DFT results

rhombohedral CaAl3 [R-3m]; r2SCAN meta-GGA; net magnetic moment μ 0.00 μB/atom
trigonal VBe2C2 [P-3m1]; r2SCAN meta-GGA; net magnetic moment μ 0.00 μB/atom
orthorhombic Zn(NH2)F [P212121]; HSE06 hybrid DFT; net magnetic moment μ 0.00 μB/atom
orthorhombic Ca3GeO4(O2) [Pnma]; r2SCAN+rVV10; net magnetic moment μ 0.00 μB/atom
Fe2CoPd2 [I4/mmm]; r2SCAN meta-GGA; net magnetic moment μ 1.75 μB/atom
KBiO3 [R-3]; HSE06 hybrid DFT; net magnetic moment μ 0.00 μB/atom
trigonal Cs2Ni33Ge15 [P-3m1]; r2SCAN+rVV10 (remark: the magnetic order is undecided); net magnetic moment μ 0.02 μB/atom
trigonal Ni5Cu10BN [P3m1]; r2SCAN meta-GGA (remark: the magnetic order is undecided); net magnetic moment μ 0.18 μB/atom
GaNb4Se9 [P3m1]; r2SCAN+rVV10; net magnetic moment μ 0.00 μB/atom
rhombohedral CaCO3 [R3m]; r2SCAN meta-GGA; net magnetic moment μ 0.00 μB/atom
cubic Ti7Ir6Pt3N3 [Pm-3m]; r2SCAN meta-GGA; net magnetic moment μ 0.00 μB/atom
tetragonal Na2MgSbI [P4/nmm]; optB86b-vdW; net magnetic moment μ 0.00 μB/atom
cubic Sc2Co21B6 [Fm-3m]; r2SCAN meta-GGA; net magnetic moment μ 1.00 μB/atom
hexagonal KBaScMoO6 [P63mc]; r2SCAN meta-GGA; net magnetic moment μ 0.00 μB/atom
Y6Mg5Si4 [Immm]; r2SCAN meta-GGA; net magnetic moment μ 0.04 μB/atom
rhombohedral GdCuO2 [R-3m]; r2SCAN meta-GGA; net magnetic moment μ 0.00 μB/atom
orthorhombic NaLiNdCuOSeS [Pmmn]; r2SCAN+rVV10 (remark: 4f moments left out); net magnetic moment μ 0.00 μB/atom
rhombohedral Rh2(SO4)3 [R-3]; r2SCAN+rVV10; net magnetic moment μ 0.00 μB/atom
tetragonal Co2AlTe [I4/mmm]; r2SCAN meta-GGA; net magnetic moment μ 0.00 μB/atom
monoclinic CdAl3SnAs5 [P21]; r2SCAN+rVV10; net magnetic moment μ 0.00 μB/atom
tetragonal TiMoAl2 [P4/mmm]; r2SCAN meta-GGA; net magnetic moment μ 0.00 μB/atom
monoclinic Cu13O7 [C2/c]; r2SCAN+U+rVV10 (remark: the magnetic order is undecided); net magnetic moment μ 0.05 μB/atom
monoclinic Na2Mg3Zn3Be4Sc2Se14 [Pm]; HSEsol; net magnetic moment μ 0.00 μB/atom
triclinic HgCd4ZnTe2Se4 [P1]; r2SCAN+rVV10; net magnetic moment μ 0.00 μB/atom